Hf3Zr3TaOs2 (I4mm) / DFT-r2SCAN / in-plane strain ε at the optimal symmetry-retaining epitaxial match with diamond(001): 9.9 % / minimum coincidence cell area on a diamond(001) substrate for lattice mismatch up to 2%: 51 Å² / epitaxial strain on diamond (001) (best simple symmetry-preserving lattice match): 9.9 % / lattice-mismatch strain for the best simple fit to a diamond(001) substrate: 9.9 %